Simulation summary

We ran HISS on a vacancy of Si in Si2N2O in Cmc21 (net spin 0 μB at charge -2 and 1 μB at charge -3, in a metastable form at charge -3) (remark: a lower electronic state was found; the carrier changes its orbital on the way; one vibration describes it poorly; such barriers missed their lab check, and real ones can be far lower) and found that its Marcus capture barrier (electron capture at charge -2) is 0.02 eV.